DFT results

RPBE//r2SCAN+rVV10 gives the etch step *Hf + *OH + HF(g) + H2O(g) → *Hf-F + H2O(g) + H2O(g) (HF turning OH into H2O, with H2O as the proton's relay) on hydroxylated m-HfO2(001) (7.6 bridging OH nm⁻²) (1.06 nm² slab cell) (remark: not checked against measurements; a better way to the gas may need less) a total desorption energy of both volatile products of 0.61 eV.
RPBE//r2SCAN+rVV10 gives the etch step (*Si)SiF3 + HF(g) + H2O(g) → *SiH + H2O(g) + SiF4(g) (HF breaking the last Si-Si back bond, with H2O as the proton's relay; once the site has reacted with 2 HF) on Si(111), with one H on each top Si atom (1.15 nm² cell) (remark: not checked against measurements; a better way to the gas may need less; the product probably lies well above its usual form) a total desorption energy of both volatile products of -0.38 eV.
HSE06-D3(BJ)//r2SCAN+rVV10 predicts that the etch step *Al + *OH + HF(g) + NH3(g) → *Al-F + H2O(g) + NH3(g) (HF turning OH into H2O, with NH3 as the proton's relay) on AlN(0001) face with θ_OH = 3/4 and θ_H2O = 1/4 on the topmost Al sites (A_cell = 1.00 nm²) (remark: not checked against measurements; a better way to the gas may need less; other bonds change too; the polar slab has an unscreened field; the surface is metastable, as it has a lower form) has an energy cost of releasing both volatile products from the surface into the gas phase of 1.28 eV.
ωB97M-V//r2SCAN+rVV10 gives the etch step (*O)SiF3 + HF(g) + HF(g) → *OH + HF(g) + SiF4(g) (HF breaking the last Si-O back bond, with a second HF as the proton's relay; once the site has reacted with 2 HF) on amorphous SiO2 with 4.1 OH per nm² (at a site where one Si atom starts bonded to F at 1.56, F at 1.57, F at 1.57, O at 1.60 Å, 1.45 nm² cell) (remark: not checked against measurements; a better way to the gas may need less; one patch of a glass that a learned potential made; one site of one small amorphous model; the surface is metastable, as it has a lower form) a total desorption energy of both volatile products of 0.77 eV.
HSE06-D3(BJ)//r2SCAN+rVV10 predicts that the etch step *Al + *OH + HF(g) + H2O(g) → *Al-F + H2O(g) + H2O(g) (HF turning OH into H2O, with H2O as the proton's relay) on amorphous Al2O3 with an OH coverage of 7.2 nm⁻² (1.11 nm² slab cell) (remark: not checked against measurements; a better way to the gas may need less; one patch of a glass that a learned potential made; the surface is metastable, as it has a lower form) has a total desorption energy of both volatile products of 0.99 eV.